First-principles data

MACE-MPA-0 (machine-learned potential) predicts that KLaHf2O6 [P4/mmm, No. 123] has a wavenumber of the lowest-lying optical phonon at the Brillouin zone centre (negative if imaginary) of -68.72 1/cm.
r2SCAN gives RbV2S2O [P4/mmm, No. 123] (with the lattice vectors of CsV2S2O) an incompressibility of 48 GPa.
r²SCAN+D3(BJ) gives C6H4FNO2 [P1, No. 1] (under 2 GPa) (remark: doubtful) a directionally averaged hole effective mass (harmonic mean) of 2.192 m₀.
HSE06+D3 predicts that C3H9ClSi [P21/m, No. 11] (under 4 GPa) has an effective mass of electrons of 1.08 m₀.
r2SCAN gives MgMn2O4 [Fd-3m, No. 227] (with the lattice vectors of MgNi2O4) a net magnetization of 1.14 Bohr magnetons per atom. Measurements on unstrained MgMn2O4 (phase not stated) find a saturation moment per atom of 0.029 μB (4.2 K, approximate).
PBEsol predicts that MnPtTe [R3m, No. 160] (-1% strain applied along the [1-100] axis) has an atomic volume of 20.2 Å³ per atom.
r2SCAN gives InAlPBi [P3m1, No. 156] (with the lattice vectors of InAlPSb) an average nearest-neighbor distance of 2.484 angstrom and a mean bond length between the Bi site and its 4 nearest neighbours of 2.709 angstrom.
HSE06 gives In2Sc3AlN6 [Pm, No. 6] (remark: doubtful: it includes the strain energy of another functional's geometry) an enthalpy of formation of -1.12 eV per atom.